Simulation summary

In7P2AsSb4 (space group R3m) was studied in PET-OMAD-S (machine-learned potential), where its shear modulus (Hill average) equals 20.79 GPa, its Young's modulus (Hill average) equals 54.28 GPa, its elastic constant C11 equals 78.64 GPa, its elastic constant C12 equals 31.65 GPa, its elastic constant C13 equals 27.89 GPa and its elastic constant C33 equals 86.76 GPa. HfSH2 (space group R3m) was studied in PET-OMAD-S (machine-learned potential), where its shear modulus (Hill average) equals 97.15 GPa, its Young's modulus (Hill average) equals 234.5 GPa, its elastic constant C11 equals 267.1 GPa, its elastic constant C12 equals 62.44 GPa, its elastic constant C13 equals 58.64 GPa and its elastic constant C33 equals 308.3 GPa. Within PET-MAD-S 1.6 (machine-learned potential), Ca4RuIr3Ga2Si2 (space group Fmm2) is found to have a shear modulus (Hill average) of 42.14 GPa, a Young's modulus (Hill average) of 99.49 GPa, a highest zone-centre vibration of the computed cell of 382.6 cm⁻¹, an energy of mixing from Ca2Ir2GaSi and Ca2Ru2GaSi in the P4mm structure of -6.168 meV/atom, a Poisson's ratio (Hill average) of 0.180 and a longitudinal speed of sound in a polycrystal of 3.959 km/s. In experiments on BaY2O4 (orthorhombic, Pnma), the Young's modulus is 108 GPa. BaY2O4 (barium yttrium oxide) (space group Cmcm) was studied in PET-MAD-S 1.6 (machine-learned potential), where its shear modulus (Hill average) equals 58.99 GPa, its Young's modulus (Hill average) equals 151.1 GPa, its Poisson's ratio (Hill average) equals 0.281, its longitudinal speed of sound in a polycrystal equals 5.841 km/s, its transverse speed of sound in a polycrystal equals 3.226 km/s and its elastic Debye temperature equals 425.9 K.